First-principles data

* TaS₂H (R3m, #160): rev-vdW-DF2 elastic constant C13 9.70 GPa, elastic constant C33 44.16 GPa, elastic constant C44 12.95 GPa, Poisson's ratio (Hill average) 0.236